Crystal, Symmetry, Method, Remark, Total magnetic moment per atom [μB per atom]
Pt3Bi2Sb, Cmcm, r2SCAN+rVV10, -, 0.00
TiNb2Se, P4/nmm, r2SCAN, -, 0.00
Hf6N5, C2/m, r2SCAN, -, 0.00
palladium sulfide, P42/mmc, r2SCAN+rVV10, -, 0.00
Bi2In2Se5, P-3m1, r2SCAN+rVV10, -, 0.00
Ca2H2Te, P-3m1, r2SCANh, -, 0.00
NaBaNb2O5N, Cm, r2SCAN, -, 0.00
La6Al14Sn18Ge2Sb19, P-3m1, PBEsol, -, 0.00
SrBiO2I, Cmcm, r2SCAN, -, 0.00
GaSbTe, R-3m, r2SCAN+D4, -, 0.00
CaCu4P2, P42/mnm, r2SCAN, -, 0.00
Pb2SnO6, C2/m, r2SCAN, -, 0.00
KLiNb2Se4, P-3m1, r2SCAN+rVV10, -, 0.00
MnPtO4, P21/c, r2SCAN+U, -, 0.00
NaLiSb2Se4, R-3m, r2SCAN, -, 0.00
TlInS2, I4cm, r2SCAN, -, 0.00
Rb2Ge4O9, P63/m, r2SCAN0, -, 0.00
In2SeS, P212121, r2SCAN+rVV10, -, 0.00
In2GaAlSiTe4, P1, r2SCAN+rVV10, -, 0.00
LaAcBe2O5, Cc, r2SCAN, -, 0.00
RhSbTe, P213, r2SCAN, -, 0.00
beryllium iodide, Fdd2, r2SCAN, -, 0.00
BaLaAlTiO6, F-43m, HSE06, -, 0.00
Ba5SrO6, Cmmm, HSE06, -, 0.00
SrSc4O6, Cmcm, r2SCAN, -, 0.00
copper aluminum disulfide, Pna21, r2SCAN, -, 0.00
Li2Ti2O3, R-3m, r2SCAN, -, 0.00
CsTaW6SbO24(NO2), P1, r2SCAN+U, -, 0.00
FeInO3, Pnma, r2SCAN+U, -, 0.00
MgRh3Al2, P4/mmm, r2SCAN, -, 0.00
tantalum, P6/mmm, r2SCAN, the magnetic order is undecided, 0.03
Ca3WN3, Cmcm, r2SCAN, the magnetic order is undecided, 0.07